Calculated properties

Crystal; Symmetry; Case; Theory; Remark; Calculated E_gap (HOMO-LUMO) [eV]
orthorhombic InPb2I5; Fmmm; neutral I-on-Pb antisite defect (I_Pb) (site 2 of 2), 32-atom supercell; DFT-HSE06; -; 0.000
rhombohedral ordered Si0.5Ge0.5; R3; substitutional As on the Ge site (As_Ge) (next to 2 Ge and 2 Si), 1 out of 16; optB88-vdW; -; 0.000
tetragonal InGa2AlSb4; I-4; -; optPBE-vdW; -; 0.159
orthorhombic In4Al4As3Sb5; Fmm2; neutral As-on-Al antisite defect (As_Al) (next to 2 As and 2 Sb), 32-atom supercell; DD-r²SCANH; -; 0.174
cubic BaB6 (barium hexaboride); Pm-3m; substitutional Cl on the B site (Cl_B), 2.08% Cl doping; DFT (LDA); -; 0.000
MgHg2ZnTe4; R3m; Bi substituting for Te (next to 3 Hg and 1 Zn), 1 in 16; r²SCAN+D3(BJ)-ATM; doubtful: the moment doesn't fit the electron count, so bands are partly filled on this k-mesh; 0.000
hexagonal ordered Sn0.25Ge0.75; P-6m2; -; vdW-DF3-opt1; -; 0.000
rhombohedral ordered InP0.5As0.5; R3; substitutional Sb on the As site (Sb_As) (site 1 of 2), 1 out of 8; DFT (LDA); -; 0.045
orthorhombic ordered GaAs0.75Sb0.25; C2221; -; HLE17; -; 0.176
tetragonal RuAl2; I4/mmm; substitutional Hg on the Al site (Hg_Al), 10% Hg doping; DFT-r2SCAN; -; 0.000
monoclinic LaSbP2; Cm; substitutional Ba on the La site (Ba_La), 1 out of 9; DFT-HSE06; -; 0.000
orthorhombic germanium selenide; -; substitutional Co on the Ge site (Co_Ge), 1 out of 16; DFT (LDA); -; 0.000